According to r2SCAN+rVV10, MoSe8Ti2Zr (#12) (under biaxial strain of +1.5% in the (100) plane) has a lattice constant a of 12.15 Å, a lattice constant b of 7.268 Å, a lattice constant c of 6.293 Å, a density of 5.468 g/cm³, a mean distance to the nearest neighbour of 2.578 Å and a shortest distance from Se to its first shell of neighbours of 2.551 Å. At the r²SCAN level, Zr2PtNiSi4 (Cmc21) (+1.5% biaxial strain in the (001) plane) shows a lattice constant a of 6.141 Å, a lattice constant b of 13.98 Å, a lattice constant c of 5.977 Å, a density of 7.099 g/cm³, a mean distance to the nearest neighbour of 2.488 Å and a shortest distance from Si to its first shell of neighbours of 2.376 Å. At the GGA-PBEsol level, Co6SeSnTe (#107) (ferromagnetic) shows a lattice constant a of 3.695 Å, a lattice constant c of 18.06 Å, a density of 9.143 g/cm³ and a mean distance to the nearest neighbour of 2.432 Å. At the HSE06+D3 level, Sb2Se2Te (#166) (uniaxial strain ∥ [0001]: +2%) shows a lattice constant a of 4.080 Å, a lattice constant c of 30.29 Å, a density of 6.036 g/cm³, a mean distance to the nearest neighbour of 2.856 Å, a shortest distance from Te to its first shell of neighbours of 3.129 Å and a longest distance from Te to its first shell of neighbours of 3.129 Å. In experiments on unstrained Sb2Se2Te (hexagonal, R-3m), a = 4.12, c = 29.5 Å (single crystal, approximate, end of single-phase solid solution range). According to HSE06+D3, Ga2In2SSe3 (#6) (under biaxial strain of -1.2% in the (001) plane) has a lattice constant a of 6.595 Å, a lattice constant b of 3.779 Å, a lattice constant c of 8.705 Å, a density of 5.043 g/cm³, a mean distance to the nearest neighbour of 2.449 Å and a shortest distance from S to its first shell of neighbours of 2.358 Å. According to r²SCAN, Pd3Si4 (R-3m) has a lattice constant a of 3.799 Å, a lattice constant c of 26.47 Å, a density of 6.498 g/cm³, a mean distance to the nearest neighbour of 2.482 Å, a shortest distance from Si to its first shell of neighbours of 2.444 Å and a longest distance from Si to its first shell of neighbours of 2.591 Å. At the GGA-PBEsol level, Co2Mn3Ni2Pt (#42) (under biaxial strain of +1.2% in the (001) plane) (remark: doubtful) shows a lattice constant a of 7.134 Å, a lattice constant b of 7.208 Å, a lattice constant c of 7.217 Å, a density of 10.65 g/cm³, a mean distance to the nearest neighbour of 2.484 Å and a shortest distance from Pt to its first shell of neighbours of 2.527 Å. According to HSE, HgSSeZn (#160) has a lattice constant a of 4.086 Å, a lattice constant c of 61.05 Å, a density of 6.382 g/cm³ and a mean distance to the nearest neighbour of 2.465 Å.